SrCa4S5 (C2/m) by r2SCAN with spin–orbit coupling → SOC-induced split-off energy of the valence band 0.093 eV, valence-band spin-splitting energy 0.00 meV, valence-band spin-splitting coefficient α 0.00 eV Å, SOC-induced conduction-band spin splitting 0.00 meV, linear spin-splitting coefficient of the conduction band 0.00 eV Å
NaCl-type KI by r2SCAN with spin–orbit coupling → SOC-induced split-off energy of the valence band 1.01 eV, valence-band spin-splitting energy 0.00 meV, valence-band spin-splitting coefficient α 0.00 eV Å, SOC-induced conduction-band spin splitting 0.00 meV, linear spin-splitting coefficient of the conduction band 0.00 eV Å